InB2N2P (I-4m2) / DFT-r2SCAN / ΘD (elastic): 716.2 K